Simulation summary

[GGA-PBEsol] rhombohedral lithium bromide Li₂Br₃ [R-3c, rhombohedral], at 8 GPa: average volume per atom = 18.3 Å3/atom
[GGA-PBE] cubic chromium rhenium carbide Cr₃Re₃C [Fd-3m, cubic]: average volume per atom = 12.1 Å3/atom
[GGA-PBE] In3Al2As2Sb3 [Imm2]: average volume per atom = 31.1 Å3/atom
[LDA] rhombohedral intermetallic PtAu [R-3m, rhombohedral]: average volume per atom = 15.6 Å3/atom